GeCl₃OH + H₂O → GeCl₂(OH)₂ + HCl TS (protolysis, gas phase), on the S = 0 spin surface; ωB97X-D3(BJ); length of the breaking Ge–Cl bond: 2.74 angstrom; MBO(Ge–Cl) for the breaking bond: 0.42; length of the breaking H–O bond: 1.08 angstrom; MBO(H–O) for the breaking bond: 0.64; Ge···O separation in the nascent bond: 1.90 angstrom; Ge–O Mayer bond order (forming bond): 0.71